We ran DFT (PBEsol) on orthorhombic Fe2IrRuSn4Sr2 [C222, no. 21] and found that its magnetic moment is 0.38 μB per atom.
We ran LDA (VWN) on Ni3Zn [Pm-3m] (on the lattice of Ni3Al) and found that its magnetic moment is 0.28 μB per atom.
We ran HSE06 hybrid DFT on tetragonal AgAl3FeMn [I4/mmm, no. 139] and found that its magnetic moment is 0.95 μB per atom.
We ran DFT (PBEsol) on rhombohedral Fe3MnTa2 [R-3m, no. 166] (remark: doubtful) and found that its magnetic moment is 0.15 μB per atom.
When LaCoNiAs2 [F222] is calculated with HSE06 hybrid DFT, the magnetic moment is 0.38 μB per atom.
We ran rVV10 on alpha-molybdenum trichloride [C2/m, no. 12] and found that its magnetic moment is 0.00 μB per atom.
When rhombohedral AuCa2Co3 [R-3m, no. 166] is calculated with vdW-DF-C09, the magnetic moment is 0.58 μB per atom.
When SnMo3Se8 [R-3] is calculated with PBEsol+SOC, the magnetic moment is 0.28 μB per atom.
We ran DFT-LDA on trigonal Mn2S6Sn [P-3m1, no. 164] and found that its magnetic moment is 0.65 μB per atom.
When cubic Mn7Pd [Fm-3m, no. 225] (-3% biaxial strain in the (001) plane) is calculated with DFT-LDA (remark: doubtful: the cells may be in different spin or electronic states, so their differences needn't come from the stated change), the magnetic moment is 0.01 μB per atom.
When orthorhombic MnMo2Pt4V [Cmmm, no. 65] is calculated with N12, the magnetic moment is 0.28 μB per atom.
We ran r2SCAN meta-GGA on tetragonal FeGaNiTa [I-4m2, no. 119] and found that its magnetic moment is 0.49 μB per atom.
We ran DFT (PBEsol) on tetragonal CeCuOS [P4/nmm, no. 129] and found that its magnetic moment is 0.24 μB per atom.
When Ti2Au3 [C2/m] is calculated with r2SCAN meta-GGA, the magnetic moment is 0.44 μB per atom.
When orthorhombic BeHgMnSe3 [Imm2, no. 44] (on the lattice of BeHgCdSe3) is calculated with r2SCAN meta-GGA, the magnetic moment is 0.83 μB per atom.
When tetragonal Co8Pd [I4/mmm, no. 139] is calculated with PBEsol+SOC, the magnetic moment is 1.52 μB per atom.